Calculated properties

compound	space group	system	method	remark	result
a-Ta60Al15C25	-	generated by melt quenching	PBEsol	a learned potential made the glass	typical spacing between each aluminum atom and the closest other aluminum atom 2.66 angstrom; typical nearest-neighbour distance from Al to C 2.77 angstrom; typical nearest-neighbour distance from Al to Ta 2.67 angstrom; typical spacing between each carbon atom and the closest other carbon atom 3.01 angstrom; typical nearest-neighbour distance from C to Ta 2.11 angstrom; typical spacing between each tantalum atom and the closest other tantalum atom 2.80 angstrom
a-Ti60Al15N25	-	generated by melt quenching	PBEsol	a learned potential made the glass	typical spacing between each aluminum atom and the closest other aluminum atom 2.68 angstrom; typical nearest-neighbour distance from Al to N 3.18 angstrom; typical nearest-neighbour distance from Al to Ti 2.65 angstrom; typical spacing between each nitrogen atom and the closest other nitrogen atom 2.78 angstrom; typical nearest-neighbour distance from N to Ti 2.00 angstrom; typical spacing between each titanium atom and the closest other titanium atom 2.70 angstrom
AlOs	No. 221	atomic site-swapping disorder, Bragg–Williams order parameter 0.00, with 1 for perfect order and 0 for complete disorder, initialized ferromagnetically	PBEsol	the lattice partly rebuilt itself on relaxing; a cell changed shape, which a film might not allow; relaxed without spin	typical Al–Al NN distance 2.66 angstrom; typical nearest-neighbor distance from Al to Os 2.57 angstrom; typical Os–Os NN distance 2.65 angstrom
a-Sc2Al	-	generated by melt quenching	PBEsol	a learned potential made the glass	typical spacing between each aluminum atom and the closest other aluminum atom 2.73 angstrom; typical nearest-neighbour distance from Al to Sc 2.81 angstrom; typical spacing between each scandium atom and the closest other scandium atom 3.03 angstrom